Simulation summary

Crystal & Symmetry & System & Theory & Computed gap at face [eV] \\
\hline
monoclinic K$_3$LaAs$_2$O$_8$(001) surface & P2$_1$ & O (out of KAsO) termination above KAs (out of KAsO) and O & r2SCAN meta-GGA & 3.85 \\
orthorhombic nickel thioindate(110) surface & Imma & half a layer of In termination above S & r2SCAN meta-GGA & 0.43 \\
monoclinic manganese disulfate(110) surface & C2/m & O termination above O and S & r²SCAN+U+rVV10 & 1.99 \\
cubic AlGa$_7$As$_8$(100) surface & F$\bar{4}$3m & half a layer of Ga termination above 4 As & r2SCAN meta-GGA & 1.08 \\
α-tellurium(IV) oxide(100) surface & - & Te termination above O & r2SCAN meta-GGA & 3.43 \\
cubic ZrBa$_6$O$_8$(110) surface & Fm$\bar{3}$m & half a layer of Ba termination above 2 O & r2SCAN meta-GGA & 2.11 \\
RbCeSe2 & R-3m & (10-11) surface, ending in half a plane of Rb over Se & r²SCAN+rVV10 & 0.82 \\
monoclinic Ba$_2$Nb$_6$O$_{21}$Te$_2$(111) surface & C2/m & O termination above O, Te, O, Ba and O & r2SCAN meta-GGA & 2.54 \\
trigonal SnMnZnF$_6$(10$\bar{1}$0) surface & P$\bar{3}$1c & Zn (out of ZnMn) termination above half a layer of F, half a layer of F, Mn (out of ZnMn) and Sn$_2$F$_4$ & r²SCAN+U & 3.12 \\
perovskite caesium cadmium fluoride(110) surface & - & half a layer of F termination above CsCdF & r2SCAN meta-GGA & 3.95 \\
monoclinic H$_6$O$_2$ZrF$_6$(11$\bar{2}$) surface & C2/c & F termination above F, H and F & r²SCAN+rVV10 & 7.11 \\
orthorhombic YNaGeO$_4$(010) surface & Pnma & half a layer of Na termination above O & r2SCAN meta-GGA & 3.90 \\